Computed values

formula & system & theory & remark & result \\
\hline
amorphous In-Zn oxide (In:Zn = 1:1) & In atom (neighbours O at 2.07, 2.14, 2.18 and 2.25 Å; H at 1.83 Å; nearest metal Zn at 2.98 Å; 1.83 Å from the defect) at an O vacancy holding two H (charge +1; as two H on metals; the missing O was bonded to 2 In and 1 Zn; nearest metals Zn at 1.8 Å, In at 2.1 Å, In at 2.2 Å, In at 3.2 Å and In at 3.4 Å) & r2SCAN meta-GGA & a learned potential made the glass; the structure isn't a minimum in HSE06; this method's Ga and In couplings were 30 to 70% too small in two measured radicals; the isotropic part lacks core polarization; this form is never the stable one in HSE06 & Fermi contact term for ¹¹⁵In 35.7 MHz; smallest-magnitude eigenvalue of the In-115 hyperfine matrix 29.5 MHz; intermediate-magnitude principal value of the ¹¹⁵In hyperfine tensor 30.8 MHz; principal ¹¹⁵In hyperfine coupling constant of greatest magnitude 46.9 MHz \\
amorphous mixed oxide of indium, gallium and zinc in the atomic proportions 1:1:2 & In atom (neighbours O at 2.06, 2.13, 2.16, 2.32 and 2.34 Å; nearest metal Zn at 2.98 Å; 2.13 Å from the defect) at an O vacancy (charge +1; the missing O was bonded to 2 In, 1 Ga and 1 Zn; nearest metals Ga at 1.9 Å, In at 2.1 Å, Zn at 2.5 Å, In at 2.7 Å and Ga at 3.0 Å) & r2SCAN meta-GGA & not checked against measurements; a learned potential made the glass; this method's Ga and In couplings were 30 to 70% too small in two measured radicals; the isotropic part lacks core polarization; this form is never the stable one in HSE06 & Fermi contact term for ¹¹⁵In 810 MHz; smallest-magnitude eigenvalue of the In-115 hyperfine matrix 781 MHz; intermediate-magnitude principal value of the ¹¹⁵In hyperfine tensor 783 MHz; principal ¹¹⁵In hyperfine coupling constant of greatest magnitude 866 MHz \\
amorphous In-Ga-Zn oxide (In:Ga:Zn = 2:1:1) & In atom (neighbours O at 2.08, 2.12, 2.12, 2.18 and 2.26 Å; nearest metal In at 3.17 Å; 6.64 Å from the defect) at an O vacancy holding one H (charge 0; as H on metal; the missing O was bonded to 3 In and 1 Ga; nearest metals In at 1.8 Å, In at 2.4 Å, Ga at 2.5 Å, In at 3.5 Å and In at 3.6 Å) & LAK on r2SCAN geometries & not checked against measurements; a learned potential made the glass; the isotropic part lacks core polarization; this form is never the stable one in HSE06 & Fermi contact term for ¹¹⁵In 105 MHz; smallest-magnitude eigenvalue of the In-115 hyperfine matrix 102 MHz; intermediate-magnitude principal value of the ¹¹⁵In hyperfine tensor 103 MHz; principal ¹¹⁵In hyperfine coupling constant of greatest magnitude 111 MHz \\
indium gallium oxide (amorphous, 1 In per 5 Ga) & In atom (neighbours O at 2.13, 2.14, 2.14, 2.14, 2.21 and 2.33 Å; nearest metal Ga at 3.14 Å; 4.87 Å from the defect) at an O vacancy (charge +1; the missing O was bonded to 1 In and 2 Ga; nearest metals Ga at 1.7 Å, In at 1.9 Å, Ga at 2.3 Å, Ga at 3.2 Å and Ga at 3.4 Å) & r2SCAN meta-GGA & not checked against measurements; a learned potential made the glass; this method's Ga and In couplings were 30 to 70% too small in two measured radicals; the isotropic part lacks core polarization; this form is never the stable one in HSE06 & Fermi contact term for ¹¹⁵In 44.8 MHz; smallest-magnitude eigenvalue of the In-115 hyperfine matrix 42.9 MHz; intermediate-magnitude principal value of the ¹¹⁵In hyperfine tensor 43.2 MHz; principal ¹¹⁵In hyperfine coupling constant of greatest magnitude 48.4 MHz \\
amorphous mixed oxide of indium, gallium and zinc in the atomic proportions 5:1:3 & In atom (neighbours O at 2.07, 2.07, 2.09 and 2.17 Å; nearest metal Zn at 3.00 Å; 1.93 Å from the defect) at an O vacancy (charge +1; the missing O was bonded to 4 In; nearest metals In at 1.9 Å, In at 2.1 Å, In at 2.1 Å, In at 2.5 Å and Zn at 3.2 Å) & LAK on r2SCAN geometries & not checked against measurements; a learned potential made the glass; the structure isn't a minimum in HSE06; it may ionize in a larger cell; the isotropic part lacks core polarization; this form is never the stable one in HSE06 & Fermi contact term for ¹¹⁵In 755 MHz; smallest-magnitude eigenvalue of the In-115 hyperfine matrix 719 MHz; intermediate-magnitude principal value of the ¹¹⁵In hyperfine tensor 722 MHz; principal ¹¹⁵In hyperfine coupling constant of greatest magnitude 823 MHz \\
amorphous mixed oxide of indium, gallium and zinc in the atomic proportions 4:2:3 & In atom (neighbours O at 2.11, 2.14, 2.30, 2.35, 2.39 and 2.56 Å; nearest metal Ga at 3.03 Å; 2.07 Å from the defect) at an O vacancy (charge +1; the missing O was bonded to 2 In and 1 Ga; nearest metals Ga at 1.7 Å, In at 2.0 Å, In at 2.1 Å, In at 3.1 Å and Ga at 3.2 Å) & r2SCAN meta-GGA & not checked against measurements; a learned potential made the glass; this method's Ga and In couplings were 30 to 70% too small in two measured radicals; the isotropic part lacks core polarization; this form is never the stable one in HSE06 & Fermi contact term for ¹¹⁵In 1010 MHz; smallest-magnitude eigenvalue of the In-115 hyperfine matrix 968 MHz; intermediate-magnitude principal value of the ¹¹⁵In hyperfine tensor 970 MHz; principal ¹¹⁵In hyperfine coupling constant of greatest magnitude 1093 MHz \\
amorphous In2O3 & In atom (neighbours O at 2.04, 2.10, 2.10 and 2.32 Å; nearest metal In at 3.16 Å; 1.62 Å from the defect) at an O vacancy holding one H (charge 0; as H on metal; the missing O was bonded to 3 In; nearest metals In at 1.6 Å, In at 2.1 Å, In at 2.4 Å, In at 3.1 Å and In at 3.8 Å) & LAK on r2SCAN geometries & not checked against measurements; a learned potential made the glass; the isotropic part lacks core polarization; this form is never the stable one in HSE06 & Fermi contact term for ¹¹⁵In 1239 MHz; smallest-magnitude eigenvalue of the In-115 hyperfine matrix 1183 MHz; intermediate-magnitude principal value of the ¹¹⁵In hyperfine tensor 1187 MHz; principal ¹¹⁵In hyperfine coupling constant of greatest magnitude 1345 MHz \\
amorphous mixed oxide of indium, gallium and zinc in the atomic proportions 3:2:1 & In atom (neighbours O at 2.05, 2.07, 2.11, 2.18, 2.58 and 2.58 Å; nearest metal In at 3.32 Å; 3.31 Å from the defect) at interstitial H (charge 0; as H on metal; nearest metals Zn at 1.7 Å, Zn at 2.3 Å, Ga at 2.9 Å, Ga at 3.2 Å and Ga at 3.3 Å) & LAK on r2SCAN geometries & a learned potential made the glass; the structure isn't a minimum in HSE06; the isotropic part lacks core polarization; this form is never the stable one in HSE06 & Fermi contact term for ¹¹⁵In -24.7 MHz; smallest-magnitude eigenvalue of the In-115 hyperfine matrix -24.0 MHz; intermediate-magnitude principal value of the ¹¹⁵In hyperfine tensor -24.3 MHz; principal ¹¹⁵In hyperfine coupling constant of greatest magnitude -25.8 MHz \\
low-density non-crystalline InGaZnO$_{4}$ (mass density 5.53 g/cm³) & In atom (neighbours O at 2.08, 2.10, 2.14 and 2.24 Å; nearest metal In at 3.26 Å; 2.17 Å from the defect) at an O vacancy (charge +1; the missing O was bonded to 2 In and 2 Zn; nearest metals In at 1.9 Å, In at 2.2 Å, Zn at 2.4 Å, Zn at 3.1 Å and Zn at 3.6 Å) & r2SCAN meta-GGA & not checked against measurements; a learned potential made the glass; this method's Ga and In couplings were 30 to 70% too small in two measured radicals; the isotropic part lacks core polarization; this form is never the stable one in HSE06 & Fermi contact term for ¹¹⁵In 1097 MHz; smallest-magnitude eigenvalue of the In-115 hyperfine matrix 1075 MHz; intermediate-magnitude principal value of the ¹¹⁵In hyperfine tensor 1079 MHz; principal ¹¹⁵In hyperfine coupling constant of greatest magnitude 1135 MHz \\
amorphous mixed oxide of indium, gallium and zinc in the atomic proportions 2:1:3 & In atom (neighbours O at 2.08, 2.09, 2.18, 2.20 and 2.31 Å; H at 2.02 Å; nearest metal Zn at 3.00 Å; 2.02 Å from the defect) at interstitial H (charge 0; as H on metal; nearest metals Zn at 1.7 Å, In at 2.0 Å, Zn at 2.8 Å, Zn at 2.9 Å and Zn at 3.0 Å) & HSE06 on r2SCAN geometries & a learned potential made the glass; the structure isn't a minimum in HSE06; this method's Ga and In couplings were 30 to 70% too small in two measured radicals; the isotropic part lacks core polarization; this form is never the stable one in HSE06 & Fermi contact term for ¹¹⁵In -163 MHz; smallest-magnitude eigenvalue of the In-115 hyperfine matrix -117 MHz; intermediate-magnitude principal value of the ¹¹⁵In hyperfine tensor -183 MHz; principal ¹¹⁵In hyperfine coupling constant of greatest magnitude -187 MHz \\
indium zinc oxide (amorphous, 2 In per 1 Zn) & In atom (neighbours O at 2.07, 2.08, 2.23, 2.25, 2.43 and 2.59 Å; nearest metal In at 3.29 Å; 5.42 Å from the defect) at an O vacancy (charge +1; the missing O was bonded to 3 In; nearest metals In at 1.8 Å, In at 2.3 Å, In at 3.4 Å, In at 3.6 Å and In at 3.7 Å) & r2SCAN meta-GGA & not checked against measurements; a learned potential made the glass; it may ionize in a larger cell; this method's Ga and In couplings were 30 to 70% too small in two measured radicals; the isotropic part lacks core polarization; this form is never the stable one in HSE06 & Fermi contact term for ¹¹⁵In 108 MHz; smallest-magnitude eigenvalue of the In-115 hyperfine matrix 104 MHz; intermediate-magnitude principal value of the ¹¹⁵In hyperfine tensor 105 MHz; principal ¹¹⁵In hyperfine coupling constant of greatest magnitude 115 MHz \\
amorphous In-Zn oxide (In:Zn = 1:2) & In atom (neighbours O at 2.06, 2.23, 2.23, 2.25, 2.26 and 2.38 Å; nearest metal Zn at 3.00 Å; 2.68 Å from the defect) at interstitial H (charge 0; as H on metal; nearest metals Zn at 1.7 Å, Zn at 1.8 Å, In at 2.3 Å, In at 2.7 Å and Zn at 3.5 Å) & LAK on r2SCAN geometries & a learned potential made the glass; the isotropic part lacks core polarization; this form is never the stable one in HSE06 & Fermi contact term for ¹¹⁵In -45.2 MHz; smallest-magnitude eigenvalue of the In-115 hyperfine matrix -44.6 MHz; intermediate-magnitude principal value of the ¹¹⁵In hyperfine tensor -45.4 MHz; principal ¹¹⁵In hyperfine coupling constant of greatest magnitude -45.7 MHz \\
amorphous In-Ga-Zn oxide (In:Ga:Zn = 5:1:6) & In atom (neighbours O at 2.05, 2.09 and 2.22 Å; nearest metal Zn at 3.09 Å; 2.04 Å from the defect) with the most spin in its sphere at an O vacancy (charge +1; the missing O was bonded to 1 In and 3 Zn; nearest metals In at 2.0 Å, Zn at 2.4 Å, Zn at 2.5 Å, Zn at 2.7 Å and Zn at 3.7 Å) & HSE06 on r2SCAN geometries & not checked against measurements; a learned potential made the glass; this method's Ga and In couplings were 30 to 70% too small in two measured radicals; the isotropic part lacks core polarization; this form is never the stable one in HSE06 & Fermi contact term for ¹¹⁵In 4762 MHz; smallest-magnitude eigenvalue of the In-115 hyperfine matrix 4649 MHz; intermediate-magnitude principal value of the ¹¹⁵In hyperfine tensor 4651 MHz; principal ¹¹⁵In hyperfine coupling constant of greatest magnitude 4987 MHz \\
indium gallium oxide (amorphous, 1 In per 2 Ga) & In atom (neighbours O at 2.05, 2.05, 2.13, 2.19 and 2.23 Å; nearest metal Ga at 3.11 Å; 4.66 Å from the defect) at an O vacancy (charge +1; the missing O was bonded to 3 Ga; nearest metals Ga at 1.8 Å, Ga at 2.3 Å, Ga at 2.7 Å, Ga at 2.9 Å and Ga at 3.0 Å) & r2SCAN meta-GGA & not checked against measurements; a learned potential made the glass; it may ionize in a larger cell; this method's Ga and In couplings were 30 to 70% too small in two measured radicals; the isotropic part lacks core polarization; this form is never the stable one in HSE06 & Fermi contact term for ¹¹⁵In 146 MHz; smallest-magnitude eigenvalue of the In-115 hyperfine matrix 144 MHz; intermediate-magnitude principal value of the ¹¹⁵In hyperfine tensor 144 MHz; principal ¹¹⁵In hyperfine coupling constant of greatest magnitude 151 MHz \\
amorphous In-Ga-Zn oxide (In:Ga:Zn = 3:1:2) & In atom (neighbours O at 2.11, 2.12, 2.13, 2.19, 2.24 and 2.31 Å; nearest metal Ga at 3.01 Å; 2.66 Å from the defect) at interstitial H (charge 0; as H on metal; nearest metals Zn at 1.7 Å, In at 2.6 Å, In at 2.7 Å, Zn at 3.0 Å and Ga at 3.0 Å) & HSE06 on r2SCAN geometries & a learned potential made the glass; the structure isn't a minimum in HSE06; this method's Ga and In couplings were 30 to 70% too small in two measured radicals; the isotropic part lacks core polarization; this form is never the stable one in HSE06 & Fermi contact term for ¹¹⁵In -53.2 MHz; smallest-magnitude eigenvalue of the In-115 hyperfine matrix -50.8 MHz; intermediate-magnitude principal value of the ¹¹⁵In hyperfine tensor -52.1 MHz; principal ¹¹⁵In hyperfine coupling constant of greatest magnitude -56.7 MHz \\
indium zinc oxide (amorphous, 5 In per 1 Zn) & In atom (neighbours O at 2.05, 2.09, 2.15, 2.22 and 2.23 Å; nearest metal In at 3.13 Å; 3.96 Å from the defect) at an O vacancy (charge +1; the missing O was bonded to 2 In and 1 Zn; nearest metals In at 1.6 Å, Zn at 2.1 Å, In at 2.5 Å, In at 2.6 Å and Zn at 2.7 Å) & LAK on r2SCAN geometries & not checked against measurements; a learned potential made the glass; it may ionize in a larger cell; the isotropic part lacks core polarization; this form is never the stable one in HSE06 & Fermi contact term for ¹¹⁵In 79.0 MHz; smallest-magnitude eigenvalue of the In-115 hyperfine matrix 76.0 MHz; intermediate-magnitude principal value of the ¹¹⁵In hyperfine tensor 77.0 MHz; principal ¹¹⁵In hyperfine coupling constant of greatest magnitude 84.0 MHz \\
amorphous In-Ga-Zn oxide (In:Ga:Zn = 1:2:1) & In atom (neighbours O at 2.14, 2.14, 2.17, 2.18 and 2.23 Å; nearest metal Zn at 2.88 Å; 4.31 Å from the defect) at an O vacancy holding one H (charge 0; as H on metal; the missing O was bonded to 2 In, 1 Ga and 1 Zn; nearest metals In at 1.7 Å, Zn at 1.9 Å, Ga at 2.5 Å, In at 2.7 Å and Zn at 3.9 Å) & LAK on r2SCAN geometries & not checked against measurements; a learned potential made the glass; the isotropic part lacks core polarization; this form is never the stable one in HSE06 & Fermi contact term for ¹¹⁵In 72.6 MHz; smallest-magnitude eigenvalue of the In-115 hyperfine matrix 72.1 MHz; intermediate-magnitude principal value of the ¹¹⁵In hyperfine tensor 72.4 MHz; principal ¹¹⁵In hyperfine coupling constant of greatest magnitude 73.2 MHz \\
amorphous mixed oxide of indium, gallium and zinc in the atomic proportions 2:1:2 & metal with the most spin at an O vacancy (charge +1) & HSE06 on r2SCAN geometries & not checked against measurements; a learned potential made the glass; this method's Ga and In couplings were 30 to 70% too small in two measured radicals; the isotropic part lacks core polarization; such forms are almost never the stable ones; most sites may ionize in a larger cell & isotropic ¹¹⁵In hyperfine coupling (mean over 7 sites where that is In) 3481 MHz; minimum isotropic ¹¹⁵In hyperfine coupling constant among 7 sites where that atom is In 1999 MHz; isotropic ¹¹⁵In HFCC (maximum over 7 sites with In as that atom) 5157 MHz; scatter (1σ) of the isotropic ¹¹⁵In hyperfine coupling (over 7 sites where that is In) 1043 MHz \\
amorphous mixed oxide of indium, gallium and zinc in the atomic proportions 3:1:1 & In atom (neighbours O at 2.11, 2.12, 2.15, 2.18 and 2.24 Å; nearest metal Ga at 3.00 Å; 2.11 Å from the defect) at an O vacancy (charge +1; the missing O was bonded to 3 In; nearest metals In at 2.0 Å, In at 2.1 Å, In at 2.3 Å, In at 3.3 Å and Ga at 3.6 Å) & r2SCAN meta-GGA & not checked against measurements; a learned potential made the glass; it may ionize in a larger cell; this method's Ga and In couplings were 30 to 70% too small in two measured radicals; the isotropic part lacks core polarization; this form is never the stable one in HSE06 & Fermi contact term for ¹¹⁵In 1093 MHz; smallest-magnitude eigenvalue of the In-115 hyperfine matrix 1059 MHz; intermediate-magnitude principal value of the ¹¹⁵In hyperfine tensor 1063 MHz; principal ¹¹⁵In hyperfine coupling constant of greatest magnitude 1157 MHz \\
amorphous In-Ga-Zn oxide (In:Ga:Zn = 10:1:1) & In atom (neighbours O at 2.17, 2.18, 2.18, 2.23, 2.25 and 2.27 Å; nearest metal In at 3.08 Å; 4.69 Å from the defect) at an O vacancy (charge +1; the missing O was bonded to 3 In; nearest metals In at 2.0 Å, In at 2.2 Å, In at 2.3 Å, In at 3.1 Å and In at 3.6 Å) & r2SCAN meta-GGA & not checked against measurements; a learned potential made the glass; it may ionize in a larger cell; this method's Ga and In couplings were 30 to 70% too small in two measured radicals; the isotropic part lacks core polarization; this form is never the stable one in HSE06 & Fermi contact term for ¹¹⁵In 143 MHz; smallest-magnitude eigenvalue of the In-115 hyperfine matrix 142 MHz; intermediate-magnitude principal value of the ¹¹⁵In hyperfine tensor 143 MHz; principal ¹¹⁵In hyperfine coupling constant of greatest magnitude 145 MHz \\
indium zinc oxide (amorphous, 1 In per 5 Zn) & In atom (neighbours O at 2.11, 2.12 and 2.18 Å; nearest metal Zn at 2.85 Å; 1.72 Å from the defect) with the most spin in its sphere at an O vacancy holding one H (charge 0; as H on metal; the missing O was bonded to 1 In and 2 Zn; nearest metals In at 1.7 Å, Zn at 2.2 Å, Zn at 2.5 Å, Zn at 2.6 Å and Zn at 3.1 Å) & LAK on r2SCAN geometries & not checked against measurements; a learned potential made the glass; the isotropic part lacks core polarization; this form is never the stable one in HSE06 & Fermi contact term for ¹¹⁵In 4558 MHz; smallest-magnitude eigenvalue of the In-115 hyperfine matrix 4448 MHz; intermediate-magnitude principal value of the ¹¹⁵In hyperfine tensor 4453 MHz; principal ¹¹⁵In hyperfine coupling constant of greatest magnitude 4772 MHz \\
amorphous In-Ga-Zn oxide (In:Ga:Zn = 2:3:1) & In atom (neighbours O at 2.12, 2.16, 2.20, 2.27 and 2.45 Å; nearest metal Ga at 3.15 Å; 2.01 Å from the defect) with the most spin in its sphere at an O vacancy (charge +1; the missing O was bonded to 2 In and 2 Ga; nearest metals In at 2.0 Å, In at 2.4 Å, Ga at 2.4 Å, Ga at 2.7 Å and Zn at 3.1 Å) & HSE06 on r2SCAN geometries & not checked against measurements; a learned potential made the glass; it may ionize in a larger cell; this method's Ga and In couplings were 30 to 70% too small in two measured radicals; the isotropic part lacks core polarization; this form is never the stable one in HSE06 & Fermi contact term for ¹¹⁵In 3395 MHz; smallest-magnitude eigenvalue of the In-115 hyperfine matrix 3323 MHz; intermediate-magnitude principal value of the ¹¹⁵In hyperfine tensor 3326 MHz; principal ¹¹⁵In hyperfine coupling constant of greatest magnitude 3535 MHz \\
indium zinc oxide (amorphous, 1 In per 3 Zn) & In atom (neighbours O at 2.04, 2.11, 2.13, 2.14 and 2.44 Å; nearest metal Zn at 3.06 Å; 2.52 Å from the defect) at an O vacancy (charge +1; the missing O was bonded to 2 In and 2 Zn; nearest metals In at 2.0 Å, Zn at 2.4 Å, In at 2.5 Å, Zn at 2.7 Å and Zn at 2.8 Å) & HSE06 on r2SCAN geometries & not checked against measurements; a learned potential made the glass; it may ionize in a larger cell; this method's Ga and In couplings were 30 to 70% too small in two measured radicals; the isotropic part lacks core polarization; this form is never the stable one in HSE06 & Fermi contact term for ¹¹⁵In 200 MHz; smallest-magnitude eigenvalue of the In-115 hyperfine matrix 193 MHz; intermediate-magnitude principal value of the ¹¹⁵In hyperfine tensor 194 MHz; principal ¹¹⁵In hyperfine coupling constant of greatest magnitude 213 MHz \\
amorphous mixed oxide of indium, gallium and zinc in the atomic proportions 1:4:1 & In atom (neighbours O at 2.08, 2.11, 2.14, 2.15 and 2.23 Å; nearest metal Ga at 3.08 Å; 2.6 Å from the defect) at an O vacancy (charge +1; the missing O was bonded to 3 In and 1 Ga; nearest metals Ga at 1.9 Å, In at 2.3 Å, In at 2.6 Å, In at 2.6 Å and Ga at 3.2 Å) & r2SCAN meta-GGA & not checked against measurements; a learned potential made the glass; this method's Ga and In couplings were 30 to 70% too small in two measured radicals; the isotropic part lacks core polarization; this form is never the stable one in HSE06 & Fermi contact term for ¹¹⁵In 205 MHz; smallest-magnitude eigenvalue of the In-115 hyperfine matrix 203 MHz; intermediate-magnitude principal value of the ¹¹⁵In hyperfine tensor 205 MHz; principal ¹¹⁵In hyperfine coupling constant of greatest magnitude 208 MHz \\